{"compound": "La6Ge2AsS3", "space_group": "#12", "method": "r2SCAN+rVV10", "ε′(633 nm)": 4.9, "imaginary permittivity ε″ at 633 nm": 6.8}
{"compound": "PdZr3Sc3Te2", "space_group": "#189", "method": "r2SCAN", "EFG V_zz (Sc) [×10²¹ V/m²]": -3.67, "Sc-site field-gradient asymmetry parameter": 0.52, "magnitude of C_Q(Sc) [MHz]": 19.5, "max. NQR freq. (Sc) [MHz]": 4.07, "EFG V_zz (Zr) [×10²¹ V/m²]": -4.86, "Zr-site field-gradient asymmetry parameter": 0.61}
{"compound": "NpAcRb2O6", "space_group": "#225", "method": "r2SCAN shifted to the HSE06 gap + spin-orbit coupling", "α_dir(589 nm) [per μm]": 0.00, "photovoltaic efficiency limit of a 0.5 μm film from direct optical transitions [%]": 3.5}
{"compound": "InCu4Y5", "space_group": "#123", "method": "r2SCAN", "maximum ρλ over the transport axes [×10⁻¹⁶ Ω m²]": 18.7}
{"compound": "In2Pd8Te", "space_group": "#123", "method": "r2SCAN", "volume per atom [A^3/atom]": 17}
{"compound": "Ru2LaSrSi2", "space_group": "#99", "method": "r2SCAN", "⟨V_Bader⟩(Sr) [Å3]": 21.9, "⟨V_Bader⟩(La) [Å3]": 28.4, "⟨V_Bader⟩(Ru) [Å3]": 19.5, "⟨V_Bader⟩(Si) [Å3]": 22.9}
{"compound": "MnZnBaTe3", "space_group": "#63", "method": "r2SCAN+rVV10", "⟨V_Bader⟩(Ba) [Å3]": 28.2, "⟨V_Bader⟩(Zn) [Å3]": 15.2, "⟨V_Bader⟩(Mn) [Å3]": 14.5, "⟨V_Bader⟩(Te) [Å3]": 40.6}
{"compound": "CdK2RbCl5", "space_group": "#71", "method": "r2SCAN+rVV10", "electron effective mass along [100] [m₀]": 0.43, "conduction-band effective mass along b [m₀]": 0.56, "electron effective mass along [001] [m₀]": 0.66}